Within r2SCAN+rVV10, a single Ta adatom at a B step (with a triangular microfacet) of Al(111) (remark: the adatom is metastable, as it's lower once it enters or rearranges the surface; the adatom is partly embedded, or the surface buckles under it) is found to have an energy at the lower step edge relative to the terrace of -1.712 eV.